At the DFT (PBEsol) level, BaGe5(110) (Imma) (thickness t = 4.2 Å) shows a work function of 4.13 eV.
At the DFT (PBEsol) level, a film with its surfaces parallel to the (110) planes of CdAu2Ca (about 7 Å thick, with magnesium in place of the outermost calcium) shows a work function of 4.37 eV.
At the optB88-vdW level, ZrWSi2(010) (Pmc21) (thickness t = 5.0 Å) shows a work function of 4.09 eV.
According to DFT (PBEsol), B20 nickel monosilicide(001) (P213) (thickness t = 9.0 Å) has a work function of 4.67 eV. Experiment gives NiSi (Pnma) a work function of 4.82 eV.
At the vdW-DF-cx level, the (100) surface of Li2Sn5 (P4/mbm) (10.2 Å film) shows a work function of 3.71 eV.
According to DFT (r2SCAN), a two-dimensional crystal of HfSeTe (P-3m1) (layer count 4) has a work function of 4.85 eV.
At the DFT (PBEsol) level, the (100) surface of AgCuAl (C2/m) (13.1 Å film) shows a work function of 4.62 eV.
According to DFT (r2SCAN), SnRh2(010) (Pnma) (thickness t = 8.4 Å) has a work function of 4.57 eV.
At the DFT (PBE) level, the (100) surface of TaNiAl2 (I-4m2) (9.4 Å film) shows a work function of 4.38 eV.
According to DFT (PBEsol), Al4TiLa(11-20) (P6/mmm) (thickness t = 6.7 Å) has a work function of 3.95 eV.
At the DFT (PBEsol) level, the (100) surface of ScTaB2 (Pmn21) (6.3 Å film) shows a work function of 3.68 eV.
At the AM05 level, a film with its surfaces parallel to the (111) planes of Zn3Nb (with a thickness of about 9 Å) shows a work function of 4.20 eV.
According to DFT (r2SCAN), AlTa(11-20) (P-6m2) (thickness t = 8.8 Å) has a work function of 3.79 eV.
According to PBE+D3(BJ), a two-dimensional crystal of SnTiSe4 (P2/m) (1 layer thick) has a work function of 5.72 eV.
At the DFT (PBE) level, TiScCN(11-20) (R3m) (thickness t = 7.8 Å) shows a work function of 3.73 eV.
According to DFT (PBEsol), AuCoSi2(100) (Pmn21) (thickness t = 3.5 Å) has a work function of 4.81 eV.
According to DFT (PBE), B1 manganese(II) oxide(001) (thickness t = 8.9 Å) (remark: not the ground state) has a work function of 3.15 eV.
According to DFT (PBEsol), a film with its surfaces parallel to the (100) planes of barium monosilicide (about 7 Å thick, with calcium in place of the outermost barium) has a work function of 3.51 eV.
According to DFT (PBEsol), Ni2GeSi(110) (Pmm2) (thickness t = 9.0 Å) has a work function of 4.75 eV.
According to DFT (PBEsol), ZrHfN2(11-20) (P-6m2) (thickness t = 6.3 Å) has a work function of 3.77 eV.
At the DFT (PBE) level, Zn2Cu5(11-20) (R-3m) (thickness t = 6.6 Å) shows a work function of 4.30 eV.
According to WC, gamma-triphosphorus pentanitride(100) (Imm2) (thickness t = 5.2 Å) has a work function of 5.96 eV.
According to DFT (LDA), BeGePAs(11-20) (R3m) (thickness t = 9.4 Å) has a work function of 5.10 eV.
At the DFT (PBEsol) level, cubic zirconium nitride(110) (thickness t = 8.1 Å) shows a work function of 3.02 eV. Experiment gives ZrN (Fm-3m) a work function of 3.9 eV.
At the DFT (PBE) level, a film with its surfaces parallel to the (110) planes of InAgYNa (about 8 Å thick, with zinc in place of the outermost indium) shows a work function of 3.15 eV.
At the PBE+D3(BJ) level, a two-dimensional crystal of ScSbSeTe2 (R3m) (layer count 2) (remark: doubtful) shows a work function of 5.64 eV.
According to DFT (PBEsol), the (100) surface of delta′-Ti2N (I41/amd) (6.2 Å film) has a work function of 3.25 eV.
According to DFT (PBE), phosphorus incorporated on the sulfur sublattice (site 3 of 5) in a sheet of Sn2HfS5Se (6.67% P doping) has a work function of 6.22 eV.
According to DFT (LDA), manganese bismuth(11-20) (P63/mmc) (thickness t = 4.1 Å) has a work function of 4.42 eV.
At the DFT (LDA) level, the (010) surface of Mo3Al (Immm) (8.8 Å film) shows a work function of 4.97 eV.
According to r2SCAN+rVV10, a sheet of Ti2Sn2MoSe10 (C2) (1 layer) has a work function of 5.66 eV.
At the DFT (PBEsol) level, the (100) surface of Ca4Bi2O (I4/mmm) (7.1 Å film) shows a work function of 3.52 eV.